First-principles data

At the PBEsol level, the (110) surface of Al2PSb [I-42d] (8.2 Å film) shows an electron affinity χ of 4.38 eV.
According to r²SCAN, La2BiSbO8 [I-4] (remark: doubtful) has a mh* (harmonic average over directions) of 3.750 mₑ.
At the r²SCAN level, Mn incorporated on the Cu sublattice (MnCu) in tetragonal Na5CuO2S [P4/mmm] (1 in every 4 substituted) shows a total magnetization of the cell of 4 μ_B and a largest local spin magnetic moment μ_spin of 3.867 μ_B.
According to rVV10, Sc incorporated on the Mo sublattice (ScMo) (site 3 of 3) in trigonal TiMo3S7Te [P3m1] (1 in every 9 substituted) has an a-axis lattice constant of 3.311 Å, a unit-cell parameter c of 25.20 Å, a ⟨d⟩ from the doped site to its 6 NNs of 2.565 Å and a lattice volume change on a per-atom basis of 1.762 %.